## orthorhombic KCuTe₄ (space group P2₁2₁2₁)
DFT-r2SCAN results
volumetric mass density: 5.12 g/cc
E_hull (compound itself excluded from the hull): 8 meV atom⁻¹
atomisation energy per atom: 2.69 eV per atom

## orthorhombic ScAl₃N₄ (space group Amm2)
DFT-r2SCAN results
volumetric mass density: 3.31 g/cc
E_hull (compound itself excluded from the hull): 201 meV atom⁻¹
atomisation energy per atom: 5.82 eV per atom

## Ti2Be3Ge (space group P63/mmc)
DFT-r2SCAN results
volumetric mass density: 4.55 g/cc
E_hull (compound itself excluded from the hull): 78 meV atom⁻¹
atomisation energy per atom: 4.48 eV per atom
N(E_F): 0.48 per eV per atom

## AlSb (space group Pnnm)
r²SCAN+rVV10 results
volumetric mass density: 4.15 g/cc
atomisation energy per atom: 3.42 eV per atom
experiment: AlSb (F-43m): density 4.26 g/cm³ (300 K); AlSb (zincblende, F-43m): cohesive energy 694 kJ/mol (298 K, atomization enthalpy from thermochemical data)

## orthorhombic Al₂Si₃C₂ (space group Imma)
DFT-r2SCAN results
volumetric mass density: 2.82 g/cc
E_hull (compound itself excluded from the hull): 663 meV atom⁻¹
atomisation energy per atom: 4.71 eV per atom
N(E_F): 0.29 per eV per atom

## BeO (space group Fm-3m)
r²SCAN+U results
volumetric mass density: 3.50 g/cc
experiment: BeO (P63mc): density 3.01 g/cm³ (theoretical density)

## cubic ScZrPt₆ (space group Fm3̄m)
DFT-r2SCAN results
volumetric mass density: 16.95 g/cc
atomisation energy per atom: 6.61 eV per atom
N(E_F): 0.416 per eV per atom

## monoclinic LaSc₄S₆ (space group C2)
r²SCAN+rVV10 results
volumetric mass density: 3.73 g/cc
atomisation energy per atom: 5.82 eV per atom
N(E_F): 0.45 per eV per atom

## orthorhombic Ra₆Pt₂TlBi (space group Pmn2₁)
r²SCAN+rVV10 results
volumetric mass density: 8.01 g/cc
E_hull (compound itself excluded from the hull): 24 meV atom⁻¹
atomisation energy per atom: 3.39 eV per atom
N(E_F): 0.28 per eV per atom

## orthorhombic RbLi₂I₃ (space group Pmn2₁)
r²SCAN+rVV10 results
volumetric mass density: 3.48 g/cc
E_hull (compound itself excluded from the hull): 47 meV atom⁻¹
atomisation energy per atom: 2.85 eV per atom

## tetragonal KAcS₂ (space group I4₁/amd)
r²SCAN+rVV10 results
volumetric mass density: 4.60 g/cc
E_hull (compound itself excluded from the hull): 38 meV atom⁻¹
atomisation energy per atom: 4.88 eV per atom

## rhombohedral TlBiZr₂Se₆ (space group R3̄)
DFT-r2SCAN results
volumetric mass density: 5.31 g/cc
E_hull (compound itself excluded from the hull): 20 meV atom⁻¹
atomisation energy per atom: 4.22 eV per atom

## tetragonal ScIn₆Sn (space group P4/mmm)
DFT-r2SCAN results
volumetric mass density: 7.14 g/cc
E_hull (compound itself excluded from the hull): 61 meV atom⁻¹
atomisation energy per atom: 2.85 eV per atom
N(E_F): 0.54 per eV per atom

## orthorhombic BaOs₂Si₂ (space group Fddd)
DFT-r2SCAN results
volumetric mass density: 9.30 g/cc
E_hull (compound itself excluded from the hull): -122 meV atom⁻¹
atomisation energy per atom: 6.07 eV per atom
N(E_F): 0.25 per eV per atom

## monoclinic Ba₂Sr₂Ga₅AlO₁₂Te (space group C2)
DFT-r2SCAN results
volumetric mass density: 4.19 g/cc
E_hull (compound itself excluded from the hull): 39 meV atom⁻¹
atomisation energy per atom: 5.22 eV per atom

## rhombohedral Sb₃Te₂ (space group R3̄m)
rev-vdW-DF2 results
volumetric mass density: 6.53 g/cc
E_hull (compound itself excluded from the hull): 34 meV atom⁻¹
N(E_F): 0.62 per eV per atom